At the DD-RSH-CAM level, Mg7SiN6 (space group Ibam) shows a calculated excess of the least direct gap over the band gap by DD-RSH-CAM of 0.18 eV.
At the DFT-PBEsol level, HoScZn (space group Pnma) shows a bulk modulus of 64 GPa.
At the DFT-r2SCAN level, Co16Pt13 (space group I-43m) shows a magnetic moment of 1.29 μB per atom.
According to DFT-r2SCAN, SrV2O6 (space group C2/m) has a calculated band gap of 3.27 eV.
At the DFT-r2SCAN level, Y3Ni2Be3Si3 (space group Imm2) shows a volume of 15.9 Å³ per atom.
At the DFT-PBEsol level, Y2PaCo2 (space group C2/c) shows a magnetic moment of 0.00 μB per atom.
At the DFT-r2SCAN level, GeTe2 (space group I-42d) (temperature: 300) shows a lattice thermal conductivity in its best direction at 300 K by the Boltzmann equation in r2SCAN of 1.90 W/(m K), a mean lattice thermal conductivity with one isotope of each element at 300 K by the Boltzmann equation in r2SCAN of 1.51 W/(m K), a share of the heat-carrying phonons' scattering that is by four-phonon collisions at 300 K by the Boltzmann equation in r2SCAN of 15.4 %, a free path beyond which half of the heat is carried at 300 K by the Boltzmann equation in r2SCAN of 20.5 nm, a lattice thermal conductivity along a at 300 K by the Boltzmann equation in r2SCAN of 1.27 W/(m K) and a lattice thermal conductivity along b at 300 K by the Boltzmann equation in r2SCAN of 1.27 W/(m K).
At the DFT-HSE06 level, AlGe8Sb (space group Pmn2_1) shows a calculated least direct gap of 0.69 eV.